| compound | symmetry | theory | remark | result |
|---|---|---|---|---|
| Li2CdGeO4 | Pmn2_1, No. 31 | r2SCAN | - | density-of-states mass of the electrons 0.37 mₑ; electron mass in the lightest direction 0.33 mₑ; electron mass in the heaviest direction 0.41 mₑ; electrons' distance to the next band at their edge 2.79 eV; density-of-states mass of the holes 6.57 mₑ; hole mass in the lightest direction 1.17 mₑ |
| YBi2O3Cl3 | P2_1/m, No. 11 | r2SCAN+D4 | without LO-TO splitting | highest zone-center phonon frequency 525 cm-1 |
| LaIrS3 | Cmcm, No. 63 | r2SCAN | - | formation energy -1.45 eV/atom |
| IrPtGa2 | P2_1, No. 4 | the learned potential PET-MAD, at its own relaxed structure and not DFT's | - | volume in a learned potential, at its own relaxed structure 14.64 Å³ per atom; formation energy in a learned potential, at its own relaxed structures -0.551 eV per atom; energy above rivals in a learned potential, at its own relaxed structures 32 meV per atom |